With CHGNet 0.3.0 (machine-learned potential), we obtain for CaMnO3 in Pnma (remark: not the ground state) a total energy with respect to the P63/mmc structure of -70.81 meV per atom.